r2SCAN+rVV10 gives the magnesium gallium aluminum selenide MgGaAlSe4 [I-4] an average on-site harmonic force constant for magnesium of 96 N/m, an average on-site harmonic force constant for gallium of 161 N/m, an average on-site harmonic force constant for aluminum of 177 N/m and an average on-site harmonic force constant for selenium of 132 N/m.
r2SCAN gives dysprosium orthotantalate (DyTaO4) [P2/c] an average on-site harmonic force constant for dysprosium of 227 N/m, an average on-site harmonic force constant for tantalum of 593 N/m and an average on-site harmonic force constant for oxygen of 236 N/m.
r2SCAN+U+rVV10 gives the rubidium nickel chloride Rb2NiCl6 [Fm-3m] an average on-site harmonic force constant for rubidium of 31 N/m, an average on-site harmonic force constant for nickel of 304 N/m and an average on-site harmonic force constant for chlorine of 79 N/m.
r2SCAN predicts that the copper aluminum hafnium sulfide CuAlHfS4 [Imma] has an average on-site harmonic force constant for copper of 64 N/m, an average on-site harmonic force constant for aluminum of 114 N/m, an average on-site harmonic force constant for hafnium of 177 N/m and an average on-site harmonic force constant for sulfur of 148 N/m.
r2SCAN gives KVOF4 [P21/c] an average on-site harmonic force constant for potassium of 31 N/m, an average on-site harmonic force constant for vanadium of 752 N/m, an average on-site harmonic force constant for oxygen of 317 N/m and an average on-site harmonic force constant for fluorine of 145 N/m.
r2SCAN+rVV10 predicts that RbMgI3 [Pnma] has an average on-site harmonic force constant for rubidium of 25 N/m, an average on-site harmonic force constant for magnesium of 53 N/m and an average on-site harmonic force constant for iodine of 46 N/m.
r2SCAN predicts that the calcium fluoride Ca3F7 [C2/m] has an average on-site harmonic force constant for calcium of 122 N/m and an average on-site harmonic force constant for fluorine of 82 N/m.
r2SCAN predicts that AuAlS2 [P63/mmc] has an average on-site harmonic force constant for gold of 116 N/m, an average on-site harmonic force constant for aluminum of 153 N/m and an average on-site harmonic force constant for sulfur of 191 N/m.
r2SCAN predicts that Zn4B6O12S [I-43m] has an average on-site harmonic force constant for zinc of 189 N/m, an average on-site harmonic force constant for boron of 486 N/m, an average on-site harmonic force constant for oxygen of 402 N/m and an average on-site harmonic force constant for sulfur of 192 N/m.
r2SCAN predicts that the strontium aluminum phosphide Sr3Al2P4 [C2/c] has an average on-site harmonic force constant for strontium of 73 N/m, an average on-site harmonic force constant for aluminum of 151 N/m and an average on-site harmonic force constant for phosphorus of 127 N/m.
r2SCAN gives the calcium silver fluoride CaAg2F8 [I422] an average on-site harmonic force constant for silver of 487 N/m, an average on-site harmonic force constant for calcium of 119 N/m and an average on-site harmonic force constant for fluorine of 129 N/m.
r2SCAN+rVV10 gives GaSiPS [P3m1] an average on-site harmonic force constant for gallium of 180 N/m, an average on-site harmonic force constant for silicon of 233 N/m, an average on-site harmonic force constant for phosphorus of 191 N/m and an average on-site harmonic force constant for sulfur of 157 N/m.
r2SCAN+U predicts that the strontium manganese oxide Sr5Mn5O13 [P4/m] has an average on-site harmonic force constant for strontium of 119 N/m, an average on-site harmonic force constant for manganese of 334 N/m and an average on-site harmonic force constant for oxygen of 167 N/m.
r2SCAN gives InAlTeO6 [P-31c] an average on-site harmonic force constant for indium of 218 N/m, an average on-site harmonic force constant for aluminum of 328 N/m, an average on-site harmonic force constant for tellurium of 802 N/m and an average on-site harmonic force constant for oxygen of 265 N/m.
r2SCAN+rVV10 predicts that GeTe2F12 [Pnnm] has an average on-site harmonic force constant for germanium of 581 N/m, an average on-site harmonic force constant for tellurium of 518 N/m and an average on-site harmonic force constant for fluorine of 157 N/m.
r2SCAN predicts that Zr9Mo4Co [P63/mmc] has an average on-site harmonic force constant for zirconium of 123 N/m, an average on-site harmonic force constant for molybdenum of 165 N/m and an average on-site harmonic force constant for cobalt of 94 N/m.
r2SCAN predicts that the barium gold oxide BaAu2O4 [I41/a] has an average on-site harmonic force constant for barium of 96 N/m, an average on-site harmonic force constant for gold of 454 N/m and an average on-site harmonic force constant for oxygen of 212 N/m.
r2SCAN predicts that morinite (NaCa2Al2(PO4)2(OH)F4·2H2O) has an average on-site harmonic force constant for fluorine of 144 N/m.
r2SCAN gives the nickel gold silicide Ni3AuSi6 [R-3m] an average on-site harmonic force constant for nickel of 235 N/m, an average on-site harmonic force constant for gold of 107 N/m and an average on-site harmonic force constant for silicon of 168 N/m.
r2SCAN gives the hafnium zirconium carbide Hf2ZrC3 [P-3m1] an average on-site harmonic force constant for hafnium of 286 N/m, an average on-site harmonic force constant for zirconium of 286 N/m and an average on-site harmonic force constant for carbon of 219 N/m.
r2SCAN+rVV10 predicts that Ba3Sb2P [P-62m] has an average on-site harmonic force constant for barium of 63 N/m, an average on-site harmonic force constant for antimony of 75 N/m and an average on-site harmonic force constant for phosphorus of 83 N/m.
r2SCAN+rVV10 gives K2GeAs2 [Ibam] an average on-site harmonic force constant for potassium of 27 N/m, an average on-site harmonic force constant for germanium of 178 N/m and an average on-site harmonic force constant for arsenic of 104 N/m.
r2SCAN predicts that B2 VRu has an average on-site harmonic force constant for vanadium of 134 N/m and an average on-site harmonic force constant for ruthenium of 129 N/m.
r2SCAN+rVV10 gives magnesium hexafluoroantimonate (MgSb2F12) [P-1] an average on-site harmonic force constant for magnesium of 173 N/m, an average on-site harmonic force constant for antimony of 809 N/m and an average on-site harmonic force constant for fluorine of 172 N/m.
r2SCAN gives SrLaCuGaO5 [Cm] an average on-site harmonic force constant for strontium of 125 N/m, an average on-site harmonic force constant for lanthanum of 160 N/m, an average on-site harmonic force constant for copper of 249 N/m, an average on-site harmonic force constant for gallium of 360 N/m and an average on-site harmonic force constant for oxygen of 168 N/m.
r2SCAN gives BiZn2O2(PO4) [Pnma] an average on-site harmonic force constant for bismuth of 238 N/m, an average on-site harmonic force constant for zinc of 152 N/m, an average on-site harmonic force constant for phosphorus of 970 N/m and an average on-site harmonic force constant for oxygen of 277 N/m.
r2SCAN gives PrIr2Ge2 [P4/nmm] an average on-site harmonic force constant for praseodymium of 94 N/m, an average on-site harmonic force constant for iridium of 188 N/m and an average on-site harmonic force constant for germanium of 174 N/m.
r2SCAN+rVV10 gives Ba2LaInS5 [Cmc21] an average on-site harmonic force constant for barium of 74 N/m, an average on-site harmonic force constant for lanthanum of 136 N/m, an average on-site harmonic force constant for indium of 142 N/m and an average on-site harmonic force constant for sulfur of 91 N/m.
r2SCAN gives the copper indium aluminum selenide Cu2InAlSe4 [I-42m] an average on-site harmonic force constant for copper of 60 N/m, an average on-site harmonic force constant for indium of 132 N/m, an average on-site harmonic force constant for aluminum of 160 N/m and an average on-site harmonic force constant for selenium of 139 N/m.
r2SCAN+rVV10 gives CsSmMnSe3 [Cmcm] an average on-site harmonic force constant for cesium of 27 N/m, an average on-site harmonic force constant for samarium of 119 N/m, an average on-site harmonic force constant for manganese of 110 N/m and an average on-site harmonic force constant for selenium of 94 N/m.
r2SCAN+U predicts that K2Zn4Mn2Si4O15 [Imm2] has an average on-site harmonic force constant for potassium of 49 N/m, an average on-site harmonic force constant for zinc of 175 N/m, an average on-site harmonic force constant for manganese of 183 N/m, an average on-site harmonic force constant for silicon of 735 N/m and an average on-site harmonic force constant for oxygen of 296 N/m.
r2SCAN gives beta-lithium boronitride an average on-site harmonic force constant for lithium of 71 N/m, an average on-site harmonic force constant for boron of 605 N/m and an average on-site harmonic force constant for nitrogen of 368 N/m.